DFT results

Within r2SCAN+rVV10, the rubidium calcium indium chloride RbCaInCl6 (P-31c) is found to have an electron DOS effective mass of 1.0 m_0, an effective density of states in the conduction band at 300 K of 2.5e+19 cm^-3, a ΔE to next CB of 0.06 eV, a hole mass of 22 m_0, a m_dh* of 26 m_0 and a valence-band effective DOS at 300 K of 3.3e+21 cm^-3.

Fe4OF6 (P-1) was studied in r2SCAN+U, where its E_hull equals 37 meV atom⁻¹ and its calculated density equals 4.62 g/cm³.